{"formula": "SiH3CH3* → SiH2CH3* + H*, Ni/Si-terminated NiSi(111), 0.6 iPr-dad nm⁻² precoverage", "case": "1.54 nm² cell, iPr-dad: 1,4-diisopropyl-1,4-diazabutadiene", "xc": "harmonic transition-state theory on optB88-vdW//rev-vdW-DF2", "remark": "the same calculation in rev-vdW-DF2 missed its lab check on clean surfaces' barriers; the saddle is mainly another motion than the bond's breaking", "lg(k_rev/s⁻¹) at 300 °C, site-normalised, unit coverages": -0.2, "base-10 logarithm of the reaction probability per incident gas molecule at 300 °C, if not blocked by the layer": -1.9}
{"formula": "HCOOH* → CHOH* + O* on Ru(10-15) precovered with 0.6 cymene nm⁻²", "case": "1.69 nm² cell, cymene: p-cymene", "xc": "harmonic transition-state theory on rev-vdW-DF2", "remark": "this method missed its lab check on clean surfaces' barriers; the barrier may be far too high, as the path may not begin at the reactant's lowest pose; the search may have missed a lower arrangement of the layer", "lg(k_rev/s⁻¹) at 300 °C, site-normalised, unit coverages": -0.4}
{"formula": "dissociation step SiI3OH(a) → SiI3(a) + OH(a) on the Si-terminated (10-11) slab of hexagonal MoSi2", "xc": "harmonic transition-state theory on optB88-vdW//rev-vdW-DF2", "remark": "the same calculation in rev-vdW-DF2 missed its lab check on barriers; the surface itself rearranges; an adsorbate has partly split", "lg(k_rev/s⁻¹) at 300 °C, site-normalised, unit coverages": -2.9}
{"formula": "decomposition of surface-bound CH3CH2OH to surface-bound CH2CH2OH and H on Mo(110) with 5.3 coadsorbed I atoms per nm²", "case": "A = 1.12 nm²", "xc": "harmonic transition-state theory on optB88-vdW//rev-vdW-DF2", "remark": "the same calculation in rev-vdW-DF2 missed its lab check on clean surfaces' barriers; the barrier may be too high, as the path starts above the reactants' lowest state", "lg(k_rev/s⁻¹) at 300 °C, site-normalised, unit coverages": 4.0, "base-10 logarithm of the reaction probability per incident gas molecule at 300 °C, if not blocked by the layer": -8.0}